Calculations on the strontium palladium oxide Sr3Pd2O5 (Immm) with DFT-r2SCAN yield a calculated bandgap of 0.00 eV.